RbRe3Br10 in C2/m
functional: r2SCAN+rVV10
C46: 3.2 GPa

HgBeSe2 in Pna21
functional: r2SCAN
K/μ: 2.19
longitudinal sound velocity vL: 3.86 km s⁻¹
transverse sound velocity: 2.06 km s⁻¹
Debye velocity: 2.30 km s⁻¹
Debye characteristic temperature: 243 K
minimum phonon thermal conductivity: 0.56 W/mK

ordered Mg2IrSn0.5Si0.5 in P-6m2
functional: r2SCAN
atomic volume: 18 Å³/atom

Ho2InGe2 in P4/mbm
functional: r2SCAN
4s orbital population per Ge atom (occupied states): 1.3
centre of gravity of the occupied Ge 4s states with respect to the Fermi energy: -9.05 eV
4p orbital population per Ge atom (occupied states): 2.9
centre of gravity of the occupied Ge 4p states with respect to the Fermi energy: -3.21 eV

Ag3ReCl2F6 in C2/m
functional: r2SCAN
E_hull: 5 meV atom⁻¹
crystal binding energy relative to isolated atoms: 3.60 eV/atom
D_calc: 5.42 g/cm^3
SOC-corrected formation energy: -1.595 eV/atom

Mn3FeAsP3 in Pm
functional: r2SCAN
E_form: -0.4 eV/atom

KAgC2 in P4/mmm
functional: r2SCAN
E_hull: 346 meV atom⁻¹
crystal binding energy relative to isolated atoms: 4.42 eV/atom
D_calc: 2.97 g/cm^3

Ba2NpO2N2 in I4/mmm
functional: r2SCAN
in-plane electron effective mass m*ab: 0.76 m0
effective mass of electrons along the crystallographic c axis: 4.2 m0

Sr3InGaSn2 in Imm2
functional: r2SCAN
4p orbital population per Ga atom (occupied states): 2.6
centre of gravity of the occupied Ga 4p states with respect to the Fermi energy: -2.55 eV
5s orbital population per Sn atom (occupied states): 1.5
centre of gravity of the occupied Sn 5s states with respect to the Fermi energy: -7.31 eV
5p orbital population per Sn atom (occupied states): 3.6
centre of gravity of the occupied Sn 5p states with respect to the Fermi energy: -1.91 eV

Li3LuAs2 in P-3m1
functional: r2SCAN shifted to the HSE06 gap
theoretical absorption threshold measured from the band-gap energy: 1.30 eV
direct absorption edge (α = 10 μm⁻¹): 2.09 eV
optical absorption coefficient for vertical transitions at a wavelength of 589 nm: 10 per μm
limiting efficiency of a 0.5-micrometre-thick solar cell based on the direct absorption spectrum: 5.0 %

NaFe(SeO4)2 in C2/m
functional: r2SCAN+U
K0: 40 GPa

EuIn in P4/mmm
functional: r2SCAN
magnitude of e²qQ/h at the In site: 1.86 MHz
highest-frequency In NQR line: 0.310 MHz